## interstitial hydrogen in amorphous indium aluminum zinc oxide (In:Al:Zn = 3:1:2), S5 (154-atom structural model)
r2SCAN results
remark: a learned potential made the glass; the activation energy is too high, to judge by measurements on In-Ga-Zn oxides
long-range migration barrier from the deepest site (charge +1): 1.28 eV

## interstitial hydrogen in amorphous indium gallium magnesium oxide (In:Ga:Mg = 1:1:1), S2 (154-atom structural model)
DD-PBE0 results
remark: a learned potential made the glass; the activation energy is too high, to judge by measurements on In-Ga-Zn oxides
long-range migration barrier from the deepest site (charge +1): 1.11 eV

## H interstitial in amorphous In-Ga-Sn-Zn-O with atomic ratio In:Ga:Sn:Zn = 2:1:1:2, averaged over samples
HSE06 results
remark: a learned potential made the glass; the activation energy is too high, to judge by measurements on In-Ga-Zn oxides
long-range migration barrier from the deepest site (charge +1): 1.39 eV

## interstitial hydrogen in amorphous indium tin zinc oxide (In:Sn:Zn = 1:1:1), S4 (150-atom structural model)
DD-PBE0 results
remark: a learned potential made the glass; the activation energy is too high, to judge by measurements on In-Ga-Zn oxides
long-range migration barrier from the deepest site (charge +1): 1.29 eV

## interstitial hydrogen in amorphous indium gallium zinc oxide (In:Ga:Zn = 10:1:1), S6 (177-atom structural model)
HISS results
remark: a learned potential made the glass; the activation energy is too high, to judge by measurements
long-range migration barrier from the deepest site (charge +1): 1.51 eV

## interstitial H in amorphous In-W oxide (In:W = 14:1), 156-atom sample no. 5
HSE06 (relaxed in HSE06) results
remark: a learned potential made the glass; the activation energy is too high, to judge by measurements on In-Ga-Zn oxides
long-range migration barrier from the deepest site (charge +1): 1.38 eV

## interstitial H in amorphous In-Si oxide (In:Si = 5:1), 155-atom sample no. 3
HSE06 results
remark: a learned potential made the glass; the activation energy is too high, to judge by measurements on In-Ga-Zn oxides
long-range migration barrier from the deepest site (charge +1): 1.49 eV

## interstitial hydrogen in amorphous indium silicon zinc oxide (In:Si:Zn = 3:1:2), S2 (145-atom structural model)
HSE06 (relaxed in HSE06) results
remark: a learned potential made the glass; the activation energy is too high, to judge by measurements on In-Ga-Zn oxides
long-range migration barrier from the deepest site (charge +1): 1.42 eV